Calculated properties

HSE06 predicts that a substitutional Hg atom (Hg<sub>Ge</sub>) in diamond-cubic germanium (at the measured lattice, charge 0, spin 1, about C3v symmetry, nucleus: Ge with 4 Ge at 2.45 Å, 6.19 Å from the atom with the most spin, mean of 6 alike) (remark: the ground state is unsure; probably depends on the cell's size; sensitive to the k-mesh; the isotropic part lacks core polarization) has a ⁷³Ge isotropic HF parameter a of -1.82 MHz and a b(⁷³Ge) (hyperfine tensor with A∥ = a + 2b) of -1.12 MHz.
r²SCAN on HSE06 geometries gives Rh on the Ge site (Rh<sub>Ge</sub>) in rutile germanium(IV) oxide (charge 0, spin 1/2, about D2h symmetry, nucleus: Ge with 6 O at 1.88 to 1.91 Å, 3.44 Å from the atom with the most spin, mean of 4 alike) (remark: the isotropic part lacks core polarization) a ⁷³Ge isotropic HF parameter a of 0.83 MHz and a b(⁷³Ge) (hyperfine tensor with A∥ = a + 2b) of -0.04 MHz.